Computed values

| compound | theory | newly formed Rh–P bond distance in product 1 [angstrom] | Mayer bond order of the first product's new rhodium–phosphorus bond | Hirshfeld partial charge on the Rh atom of the first product [e] | r_H–C (new bond in product 2) [angstrom] | H–C Mayer bond order in the second product (new bond) |
|---|---|---|---|---|---|---|
| protonolysis reaction Rh(CH₂CHCH₂)(CO)₂(g) + PH₃(g) → Rh(PH₂)(CO)₂(g) + CH₃CHCH₂(g) | ωB97X-D3(BJ) | 2.27 | 0.99 | 0.16 | 1.10 | 0.96 |